First-principles data

LDA predicts that CuAlSSe [Cc] has a volume of 19.3 Å³ per atom.
PET-OMAD-S+D3(BJ) (machine-learned potential) predicts that In3Ga2P4As [Imm2] has a volume of 23.0 Å³ per atom.
rSCAN predicts that GaAlN2 [Pmn21] has a volume of 10.9 Å³ per atom.
MACE-MPA-0 (machine-learned potential) gives SnSi3Ge4 [Amm2] a volume of 23.4 Å³ per atom.